Computed values

formula	space group	method	remark	result	observed
PtPdSi2	Pmn21	PET-OMat-S (machine-learned potential)	-	modulus of rigidity (Hill average) 64.81 GPa; E_VRH 171.0 GPa; νH 0.319; speed of sound (longitudinal, polycrystalline) 5.002 km s⁻¹; polycrystalline shear wave velocity 2.577 km s⁻¹; Debye temperature from elastic constants 346.7 K	-
NaReO4	I41/a	SevenNet-l3i5 (machine-learned potential)	-	modulus of rigidity (Hill average) 9.97 GPa; E_VRH 26.21 GPa; elastic stiffness coefficient c11 43.30 GPa; elastic stiffness coefficient c12 9.05 GPa; elastic stiffness coefficient c13 17.40 GPa; elastic stiffness coefficient c33 38.41 GPa	-
Ti2W5	Fmmm	EAM (force field)	-	modulus of rigidity (Hill average) 106.2 GPa; E_VRH 274.7 GPa; νH 0.293; speed of sound (longitudinal, polycrystalline) 4.963 km s⁻¹; polycrystalline shear wave velocity 2.685 km s⁻¹; Debye temperature from elastic constants 351.6 K	-
La2Au2MgSn	P3m1	PET-OMat-S (machine-learned potential)	-	modulus of rigidity (Hill average) 14.60 GPa; E_VRH 40.32 GPa; elastic stiffness coefficient c11 87.26 GPa; elastic stiffness coefficient c12 70.87 GPa; elastic stiffness coefficient c13 40.15 GPa; elastic stiffness coefficient c33 59.69 GPa	-
sphalerite-type cadmium selenide	-	PBEsol+D3(BJ)	-	modulus of rigidity (Hill average) 12.55 GPa; E_VRH 35.16 GPa; elastic stiffness coefficient c11 66.58 GPa; elastic stiffness coefficient c12 54.86 GPa; elastic stiffness coefficient c44 20.78 GPa	CdSe (F-43m): Young's modulus = 53 GPa (film, on GaSb (211)B substrate, nanoindentation); CdSe (P63mc): shear modulus = 15 GPa (polycrystal, 298 K)
ordered Mg0.5Zn0.5Ga2O4	F-43m	GFN1-xTB (tight binding)	-	modulus of rigidity (Hill average) 37.61 GPa; E_VRH 99.89 GPa; elastic stiffness coefficient c11 124.2 GPa; elastic stiffness coefficient c12 83.04 GPa; elastic stiffness coefficient c44 56.31 GPa; νH 0.328	-
Cs2Te3	Cmc2_1	MACE-MPA-0 (machine-learned potential)	doubtful: it relaxed to a cell whose proportions differ from the given one's by over 8%	modulus of rigidity (Hill average) 5.15 GPa; E_VRH 13.11 GPa; νH 0.273; speed of sound (longitudinal, polycrystalline) 1.947 km s⁻¹; polycrystalline shear wave velocity 1.088 km s⁻¹; Debye temperature from elastic constants 98.20 K	-
Al5P4Sb	I-4	MACE-MPA-0 (machine-learned potential)	-	modulus of rigidity (Hill average) 42.07 GPa; E_VRH 108.8 GPa; elastic stiffness coefficient c11 134.4 GPa; elastic stiffness coefficient c12 59.36 GPa; elastic stiffness coefficient c13 69.56 GPa; elastic stiffness coefficient c33 123.9 GPa	-
BaB6	Pm-3m	DFT-PBEsol	-	modulus of rigidity (Hill average) 134.1 GPa; E_VRH 310.4 GPa; elastic stiffness coefficient c11 396.0 GPa; elastic stiffness coefficient c12 28.67 GPa; elastic stiffness coefficient c44 108.4 GPa; νH 0.158	Young's modulus = 385 GPa (298 K)
GaTaO4 (gallium tantalate)	P3_121	MACE-MPA-0 (machine-learned potential)	-	modulus of rigidity (Hill average) 9.76 GPa; E_VRH 23.76 GPa; elastic stiffness coefficient c11 27.82 GPa; elastic stiffness coefficient c12 6.56 GPa; elastic stiffness coefficient c13 3.98 GPa; elastic stiffness coefficient c33 42.72 GPa	-
InGaAlAs3	P3m1	PET-MAD-S 1.6 (machine-learned potential)	-	modulus of rigidity (Hill average) 34.16 GPa; E_VRH 86.53 GPa; elastic stiffness coefficient c11 111.8 GPa; elastic stiffness coefficient c12 38.96 GPa; elastic stiffness coefficient c13 31.64 GPa; elastic stiffness coefficient c33 128.3 GPa	-
Zn3O4	Fd-3m	PET-OMat-S (machine-learned potential)	-	modulus of rigidity (Hill average) 33.23 GPa; E_VRH 92.04 GPa; elastic stiffness coefficient c11 160.4 GPa; elastic stiffness coefficient c12 119.5 GPa; elastic stiffness coefficient c44 46.08 GPa	-